First-principles data

Ni₂SbTe (#187) was studied in r2SCAN, where its enthalpy of formation equals -0.2 eV per atom.

Within r2SCAN, V₂SiC (#194) is found to have an enthalpy of formation of -0.6 eV per atom.

KNb₂S₄ (#44) was studied in r2SCAN, where its enthalpy of formation equals -1.4 eV per atom.

Ca3Au2Bi2 (Immm) was studied in r2SCAN+rVV10, where its enthalpy of formation equals -0.8 eV per atom.